Computed values

HSE06+SOC run on monoclinic CuBeGaSe₃ (Cm), p-type conduction finished: thermopower at 900 K for a doping level of 1e+18 cm⁻³ = 662 uV/K, thermopower at 900 K for a doping level of 1e+19 cm⁻³ = 464 uV/K, thermopower at 900 K for a doping level of 1e+20 cm⁻³ = 266 uV/K, thermopower at 900 K for a doping level of 1e+21 cm⁻³ = 86 uV/K
HSE06+SOC run on monoclinic TlNbOBr₄ (C2), conduction-band electrons finished: thermopower at 900 K for a doping level of 1e+18 cm⁻³ = -672 uV/K, thermopower at 900 K for a doping level of 1e+19 cm⁻³ = -474 uV/K, thermopower at 900 K for a doping level of 1e+20 cm⁻³ = -276 uV/K, thermopower at 900 K for a doping level of 1e+21 cm⁻³ = -86 uV/K
r2SCAN+SOC run on monoclinic Ca₄Ni₃C₅ (C2/m), p-type conduction (remark: The undoped crystal's own electrons and holes change the coefficient by 10 μV/K or more up to 10²¹ per cm³ at 300 K, up to 10²¹ at 600 K and up to 10²¹ at 900 K, and the second set's often at heavier doping and lower temperature too. Those values, of which some even have their sign reversed, hang on the overlap, and on giving electrons and holes the same relaxation time. r2SCAN can close a real gap. HSE06 gives these bands no gap) finished: thermopower at 900 K for a doping level of 1e+18 cm⁻³ = -22 uV/K, thermopower at 900 K for a doping level of 1e+19 cm⁻³ = -22 uV/K, thermopower at 900 K for a doping level of 1e+20 cm⁻³ = -22 uV/K, thermopower at 900 K for a doping level of 1e+21 cm⁻³ = -20 uV/K
r2SCAN+SOC run on trigonal CaSnTeO₆ (P312), p-type conduction (remark: The holes are so heavy that they may hop rather than move in bands, which the calculation assumes) finished: thermopower at 900 K for a doping level of 1e+18 cm⁻³ = 884 uV/K, thermopower at 900 K for a doping level of 1e+19 cm⁻³ = 685 uV/K, thermopower at 900 K for a doping level of 1e+20 cm⁻³ = 487 uV/K, thermopower at 900 K for a doping level of 1e+21 cm⁻³ = 290 uV/K
HSE06+SOC run on orthorhombic WP₂, p-type conduction finished: thermopower at 900 K for a doping level of 1e+18 cm⁻³ = 1 uV/K, thermopower at 900 K for a doping level of 1e+19 cm⁻³ = 1 uV/K, thermopower at 900 K for a doping level of 1e+20 cm⁻³ = 2 uV/K, thermopower at 900 K for a doping level of 1e+21 cm⁻³ = 11 uV/K
r2SCAN+SOC run on Rh2O3(III)-type In₂O₃, conduction-band electrons finished: thermopower at 900 K for a doping level of 1e+18 cm⁻³ = -424 uV/K, thermopower at 900 K for a doping level of 1e+19 cm⁻³ = -232 uV/K, thermopower at 900 K for a doping level of 1e+20 cm⁻³ = -80 uV/K
HSE06+SOC run on orthorhombic SrZrO₃ (Cmcm), p-type conduction finished: thermopower at 900 K for a doping level of 1e+18 cm⁻³ = 848 uV/K, thermopower at 900 K for a doping level of 1e+19 cm⁻³ = 650 uV/K, thermopower at 900 K for a doping level of 1e+20 cm⁻³ = 452 uV/K, thermopower at 900 K for a doping level of 1e+21 cm⁻³ = 260 uV/K
HSE06+SOC run on Rb2PdI2Br4 (I4/mmm), holes finished: thermopower at 900 K for a doping level of 1e+18 cm⁻³ = -43 uV/K, thermopower at 900 K for a doping level of 1e+19 cm⁻³ = 496 uV/K, thermopower at 900 K for a doping level of 1e+20 cm⁻³ = 325 uV/K, thermopower at 900 K for a doping level of 1e+21 cm⁻³ = 148 uV/K